DFT results

r2SCAN+rVV10 run on Cr2SiBi [C2/m] finished: formation enthalpy = -0.05 eV/atom